Simulation summary

| Compound | Space group | Case | Functional | Volumetric change [%] |
|---|---|---|---|---|
| K2 Nb1 O6 Ta1 | P4/mmm | under an applied pressure of 5 GPa | PBE | -2.556 |
| N8 Nb4 Ta3 Zr1 | P3m1 | under an applied pressure of 12 GPa | r²SCAN | -3.311 |
| Mo1 N4 Nb1 Ti2 | P4/mmm | under an applied pressure of 2 GPa | PBEsol | -0.617 |
| Ga1 In1 O6 Y2 | R3 | under an applied pressure of 4 GPa | r²SCAN | -2.311 |
| Ga3 In1 Sb4 | R3m | under an applied pressure of 8 GPa | PBE | -12.90 |
| hcp Cd | P63/mmc | at 8 GPa | PBEsol | -9.734 |
| GeWO5 | I4mm | at 6 GPa | PBEsol | -4.098 |
| Pb2 Pd1 | I4/mcm | under an applied pressure of 0.5 GPa | PBEsol | -0.576 |
| S2 Y1 Zr1 | R-3m | under an applied pressure of 6 GPa | PBE | -4.726 |
| ScZnTlC2 | P-4m2 | at 15 GPa | PBE | -15.85 |
| NbTi2W3N6 | P3m1 | at 5 GPa | r²SCAN | -1.401 |
| 1T-titanium(IV) selenide | - | under an applied pressure of 4.5 GPa | PBE+D3(BJ) | -7.621 |
| Cd1 O2 Sn1 | P4/nmm | under an applied pressure of 2 GPa | rev-vdW-DF2 | -4.930 |
| Bi1 Ge2 Li1 O6 | P4/mmm | under an applied pressure of 12 GPa | PBE | -5.848 |
| WAsI | P-6m2 | at 1 GPa | PBE+D3(BJ) | -1.202 |
| Bi1 Hg1 O2 | P63/mmc | under an applied pressure of 3 GPa | PBE | -4.157 |